crystal & functional & remark & theoretical minimum vertical gap between the valence and conduction bands [eV] \\
\hline
pyrochlore Tm$_{2}$Mn$_{2}$O$_{7}$ & DFT-HSE06 & 4f levels left out & 2.74 \\